First-principles data

When LiTe₃Zr₂ (101̄0) (P6₃/mmc, no. 194) is calculated with r2SCAN+rVV10, the electron work function is 4.3 eV.
When the (10-12) surface of BaPdAl (P63/mmc) is calculated with r2SCAN, the electron work function is 2.9 eV.
When NiSi₂Tb (1 3 1) (Cmcm, no. 63) (treated as non-magnetic) is calculated with r2SCAN, the electron work function is 4.0 eV.
We ran r2SCAN on AcOsSi (0 0 1) (P4/nmm, no. 129) and found that its electron work function is 2.2 eV.
When the (110) surface of Be (Im-3m) is calculated with r2SCAN, the electron work function is 5.1 eV. Experimentally, Be (P63/mmc) has a work function of 4.98 eV (thermionic).
When the (100) surface of CaRhSi3 (I4mm) is calculated with r2SCAN, the electron work function is 4.0 eV.
We ran r2SCAN on Au₂Mg₁₀Pd₉ (0 0 1) (I4/mmm, no. 139) and found that its electron work function is 4.9 eV.
We ran r2SCAN on the (001) surface of Ba2PtAg (Pmmn) and found that its electron work function is 2.0 eV.
We ran r2SCAN on the (10-10) surface of AcNiAl (P-62m) (no spin) and found that its electron work function is 2.4 eV.
When hexagonal NiSb (202̄1) (treated as non-magnetic) is calculated with r2SCAN+rVV10, the electron work function is 4.7 eV.
We ran r2SCAN+rVV10 on CuSb₃Zr₂ (0 0 1) (P4̄m2, no. 115) and found that its electron work function is 4.7 eV.
We ran r2SCAN on CaPtSi₃ (1 0 0) (I4mm, no. 107) and found that its electron work function is 4.1 eV.
When the (10-14) surface of HfTiN2 (R-3m) is calculated with r2SCAN, the electron work function is 2.4 eV.
We ran PBE on PbSr (1 1 1) (Cmcm, no. 63) and found that its electron work function is 3.3 eV.
We ran r2SCAN+rVV10 on the (021) surface of VRh (Cmmm) and found that its electron work function is 4.8 eV.
When PbTe₃ (0 0 1) (I4/mcm, no. 140) is calculated with r2SCAN+rVV10, the electron work function is 5.6 eV.